DFT results

PET-OMat-S (machine-learned potential) run on ScLiO2 (space group #166) finished: lowest optical-branch frequency at the BZ center (negative for an imaginary mode) = -207.5 cm-1
DFT (PBEsol) run on Si3C (space group #44), using the Ge3C cell parameters finished: lowest optical-branch frequency at the BZ center (negative for an imaginary mode) = 97.97 cm-1